Calculated properties

LDA gives ordered PbHgSe0.5Te1.5 (R-3m) (remark: doubtful: it includes the strain energy of another functional's geometry) a formation energy from the elements of -0.2 eV per atom.
MACE-MPA-0 (machine-learned potential) predicts that PdIn (Pm-3m) (+1.5% uniaxial strain along [111]) has a strain energy of 1.287 meV per atom and a stress along the uniaxial loading direction (positive for tension) of 1.470 GPa.
r2SCAN gives Ca2SrBr6 (P-62m) a mean atomic volume of 29 Å3/atom.
r2SCAN predicts that foordite SnNb2O6 (biaxially strained by -3% in the (001) plane) has a strain energy of 17.59 meV per atom and a ⟨σ∥⟩ (tension positive) of -7.422 GPa.
vdW-DF gives MnGaGe (P4/nmm) (-2.4% strain applied along the [100] axis) a net magnetic moment μ of 0.8 μB per atom. Experimentally, unstrained MnGaGe (Cu2Sb type, P4/nmm) has a saturation moment per atom of 0.553 μB.
TASK gives ordered Sr0.5Ca0.5O (I41/amd) a calculated lowest direct bandgap of 5.054 eV.
PBEsol predicts that ZnTiN2 (I-42d) (+3% biaxial strain in the (001) plane) has a calculated lowest direct bandgap of 2.448 eV.
LDA gives Ba2ScAuO4 (P4/mmm) a formation energy from the elements of -2.8 eV per atom.
r2SCAN predicts that AuIn2Cu2Sb (R-3m) has a mean density of states in a window of roughly ±0.2 eV centred on EF of 0.303 states/eV per atom, an intraband plasma frequency ωp (isotropic average) of 6.710 eV, an unscreened plasma energy in the basal plane of 6.831 eV, an intraband plasma frequency ωp (E ∥ c) of 6.460 eV, a bulk resistivity × MFP, directional mean of 12.03 10⁻¹⁶ Ω m² and a product of resistivity and electron mean free path in the ab plane of 11.83 10⁻¹⁶ Ω m².
HSE06 gives FeSi2 (P4/mmm) (biaxially strained by -0.8% in the (001) plane) a calculated electronic band gap of 0.0 eV. When unstrained FeSi2 (β, Cmce) is measured, the band gap is 0.87 eV (pseudo-direct, approximate).
HSE06 gives Hf3BN2 (Immm) (biaxially strained by -2.25% in the (001) plane) (remark: without LO-TO splitting) a highest optical phonon frequency at Γ of 719 cm^-1.
ωB97X gives CaAl2Te4 (P4/nbm) (biaxially strained by +1% in the (001) plane) a calculated lowest direct bandgap of 6.159 eV.
DD-RSH-CAM gives InI (Cmcm) a calculated electronic band gap of 2.0 eV.
r2SCAN gives RuW3CN3 (Amm2) a formation energy from the elements of -0.1 eV per atom.
r2SCAN+D3(BJ) predicts that ScFBrI (R3m) has a lattice parameter along the a axis of 3.819 Å, a unit-cell parameter c of 22.04 Å, a theoretical density of 4.846 g cm⁻³, a mean distance to the closest neighbouring atom of 2.584 Å and a mean F–neighbor distance (3 nearest neighbors) of 2.205 Å.
PBEsol gives Ag2HgGeS4 (I-42m) (-3% biaxial strain in the (001) plane) (remark: without LO-TO splitting) a highest optical phonon frequency at Γ of 379 cm^-1.